crystal, symmetry, system, theory, remark, result
aluminum (Al), Fm-3m, "indium replacing aluminum at the pure edge (1/2)⟨110⟩ dislocation, b = 1/2⟨110⟩, line direction ⟨112⟩, slip plane (111), defect spacing of 9.8 Å along the line", DFT (PBEsol), -, "In nearest-neighbour distance in bulk 2.91 Å; q_Löwdin(In), bulk -0.09 e"
rhodium (Rh), Fm-3m, "indium replacing rhodium at the 60-degree (1/2)⟨110⟩ dislocation, b = 1/2⟨110⟩, line direction ⟨110⟩, slip plane (111), defect spacing of 8.0 Å along the line", DFT (PBEsol), -, shortest interatomic distance to In at the core 2.65 Å; Löwdin charge on In at the dislocation core -0.62 e; distance of the lowest-energy site from the dislocation core centre 3.0 Å; ΔV/V (Voronoi) of its most favorable site in the clean core 7.3 %
an extra In atom in amorphous SiO2, -, "charge +3, mean over cells' lowest sites", r2SCAN meta-GGA, this method missed its lab check; a learned potential made the glass, d_NN of In 1.99 Å
extra In atom in FSG dielectric (SiOF) (7% F), -, "in the +2 charge state, mean over the most stable site of each cell", r2SCAN meta-GGA, this method missed its lab check; the glass is a bond-switching model, d_NN of In 2.25 Å